Simulation summary

Within r2SCAN+rVV10 with HSE06 band edges, Re on Hf's site in 1T-HfS2 (P-3m1) (remark: spin-orbit coupling matters here, and is left out; less sure for a partly filled d or f shell; a charge may not be stable) is found to have a double donor level (2+/+) above Ev of 0.08 eV, a double donor level (2+/+) below Ec of 1.77 eV, a donor level (+/0) above Ev of 0.17 eV, a donor level (+/0) below Ec of 1.68 eV, an acceptor level (0/-) above Ev of 1.50 eV and an acceptor level (0/-) below Ec of 0.36 eV.
Within DD-r2SCAN, the hydrogen–yttrium complex (Hᵢ–Y_{Zr}) in HfZrO₄ (hafnium zirconate) (Pc) (net spin 1 μB at charge -1 and 0 μB at charge -2, in a metastable form at charge -1) (remark: one charge is never the lowest (negative U); the host also self-traps holes; such barriers missed their lab check, and real ones can be far lower) is found to have a classical hole trapping barrier from configuration-coordinate potential energy curves, defect charge -2 before capture of 0.30 eV and a Marcus barrier for valence-band hole capture by the -2 charge state of 0.04 eV.
Within HSE06 ΔSCF on r2SCAN geometries, a Ga atom (with a share of the trapped electrons; neighbours O at 1.89, 1.90 and 1.99 Å; nearest metal Zn at 2.43 Å; 3.12 Å from the defect) at interstitial H (charge -1; as a hydroxyl; nearest metals Ga at 2.4 Å, Zn at 2.7 Å, Ga at 2.8 Å, Ga at 3.0 Å and Ga at 3.0 Å) in amorphous Ga-Zn oxide (Ga:Zn = 2:1) (remark: not checked against measurements; a learned potential made the glass; metals trap two of the electrons; without the cell's charged background, about 0.2 eV higher per unit of positive charge) is found to have an EB(Ga 2p) − ⟨EB(Ga 2p, defect-free film)⟩ of -0.75 eV.
The vacancy–aluminum complex (V_{O}–Al_{Y}) in C-type yttrium sesquioxide (in its lowest form at each charge) was studied in HSE06 (remark: not checked against measurements), where its lowest principal value of the elastic dipole tensor for q = +2, EF = E_VBM (positive = expansive) equals -17.9 eV, its intermediate principal component of the defect elastic dipole in charge state +2, Fermi energy at the valence-band maximum, positive for a defect that expands the host equals -8.0 eV and its largest principal value of the elastic dipole tensor in charge state +2 with the Fermi level at the VBM (positive for lattice expansion) equals -7.4 eV.
The reaction N-H* + B(OMe)3 → N-B(OMe)2* + MeOH (first ligand exchange) on β-Si₃N₄(0001) functionalized with 6.0 NH₂ and 6.0 NH per square nanometer (1.50 nm² cell) was studied in transition-state theory on HSE06-D3(BJ)//r2SCAN+rVV10 (remark: r2SCAN+rVV10 missed its lab check on barriers), where its log10 of the rate constant (s⁻¹) for reaction from the adsorbed state at 100 °C equals -2.8, its log10 of the rate constant (s⁻¹) for reaction from the adsorbed state at 200 °C equals 0.2, its log10 of the rate constant (s⁻¹) for reaction from the adsorbed state at 300 °C equals 2.2 and its log10 of the rate constant (s⁻¹) for reaction from the adsorbed state at 400 °C equals 3.6.
Within harmonic transition-state theory on r2SCAN+rVV10//rev-vdW-DF2, the reaction NH2* → NH* + H* on Al-terminated NiAl(100) (remark: the same calculation in rev-vdW-DF2 missed its lab check on barriers) is found to have a 200 °C forward rate constant, log10(k/s⁻¹) of 0.3, a 300 °C forward rate constant, log10(k/s⁻¹) of 2.5, a 400 °C forward rate constant, log10(k/s⁻¹) of 4.2 and a base-10 logarithm of the per-site reverse rate constant in s⁻¹ at 300 °C and unit coverages of 5.0.
the reaction Si2H6* → 2 SiH3* on Si-terminated tetragonal MoSi2(112) precovered with 2.4 (CH3)3CN per nm² (1.65 nm² cell) was studied in rev-vdW-DF2 (remark: this method missed its lab check on clean surfaces' barriers; the clean surface's cell may differ in width), where its transition-state energy relative to that on the clean surface, both referenced to the gas phase equals 0.79 eV.
Within rev-vdW-DF2, gaseous Zr(C5H5)2(CH6B)Cl (CH6B has SMILES [BH3-]C) (from the crystal with space group P21/c, 8 formula units per primitive cell) is found to have a dipole moment of 4.63 D, a ⟨Zr–Cl⟩ of 2.461 Å, a ⟨Zr–C⟩ of 2.527 Å and a ⟨Zr–B⟩ of 2.553 Å.
polar orthorhombic (Pca21) HfO2 with La on 12.5% of the cation sites and Mo on 6.25% of the cation sites (stress-free, one quasi-random Hf26La4Mo2O64 cell) was studied in PBEsol, where its mean static dielectric constant at fixed strain equals 26.9, its long-axis (a) static dielectric constant, strain-clamped equals 21.9, its constant-strain static dielectric constant, b-axis component equals 31.0 and its static dielectric constant along the polar c axis at fixed strain equals 27.9.
the gas-phase oxidative addition Ru(CH3)Cp(CO) + CH3CH2I → Ru(C2H5)(CH3)CpI(CO) was studied in PW6B95-D3(BJ)//ωB97X-D3(BJ) (remark: the same calculation in ωB97M-V missed its lab check on transition metals' reaction enthalpies), where its ΔHr(T = 298 K) equals -98.0 kJ/mol.
A sulfur-on-zinc antisite (S_{Zn}) in sphalerite (zinc monosulfide) (charge 0, C3v symmetry) was studied in r2SCAN (remark: the structure may be metastable in r2SCAN; the structure changed as it relaxed; may depend on the cell's size and k-points), where its mean S–S distance (defect S to 3 neighbours) equals 2.343 Å and its net μ_spin equals 0 Bohr magnetons.
O vacancy with 2 added H atoms near the amorphous HfO₂/amorphous InGa₃Zn₂O₈ interface (0.7 Å into the amorphous InGa3Zn2O8 from interface 1) was studied in HSE06 (remark: one site in one model; a nearby site is lower; a lower state of another sort isn't counted; a lower structure may be missing; the passivant doesn't stay bonded at the defect; includes a wider rearrangement of the stack; not checked against measurements), where its passivation energy gain relative to 2 free H atoms (positive = bound), for the Fermi level at EV in a-InGa₃Zn₂O₈ equals 11.37 eV, its EB (positive = exothermic binding) from 2 atomic H, midgap EF in a-InGa₃Zn₂O₈ equals 8.51 eV and its passivation energy gain relative to 2 free H atoms (positive = bound), for the Fermi level at EC in a-InGa₃Zn₂O₈ equals 5.65 eV.
Al on Ti's site next to N on O's site in anatase TiO2 (I41/amd) (charge +1, spin 1/2, about Cs symmetry, nucleus: Al with 4 O at 1.77 to 1.89 Å and 1 N at 1.88 Å, part of the defect, 1.88 Å from the atom with the most spin) was studied in HSE06 (remark: the isotropic part lacks core polarization), where its ²⁷Al isotropic hyperfine coupling constant equals -23.1 MHz and its ²⁷Al dipolar hyperfine coupling b (A∥ = a_iso + 2b) equals 0.78 MHz.
The reaction Sc(NH2)2* + F* + NH3(g) → Sc(NH2)3* + HF(g) at a top Sc atom (originally bonded to 5 F) on fivefold site of ScF₃(100) (1.62 nm² cell) was studied in RPBE//r2SCAN+rVV10 (remark: not checked against measurements; a state may be metastable; includes a rearrangement of the surface), where its reaction energy ΔE for taking up the ligand equals 1.72 eV.
Phosphorus trapped by the nickel vacancy in cubic Ni₃Si (trinickel silicide) (Pm3̄m) (P next to 11 Ni and 1 Si, one Si atom moved from its own site to a site of Ni, including the vacancy's formation, P taken from PH3 with release of H2, removed Ni referred to the pure element) was studied in r2SCAN+rVV10 on rescaled r2SCAN geometries (remark: not checked against measurements), where its solution energy E_sol excluding zero-point energy equals 0.23 eV and its heat of solution with the ZPE correction calculated in r2SCAN equals 0.04 eV.
the uptake of one C₃H₄O₄ molecule by [WO(OH)₃(H₂O)₂](aq) to produce [WO(C₃H₂O₄)(OH)(H₂O)₂](aq) with loss of 2 H₂O (ligand, in any protonation state: malonate) was studied in LC-ωPBE-D3(BJ)/SMD//B3LYP-D4 with no outer waters (remark: not checked against measurements, and ωB97M-V/SMD's mean absolute error on binding constants is 9.3 log units), where its log10 equilibrium constant (25 °C) equals 7.3.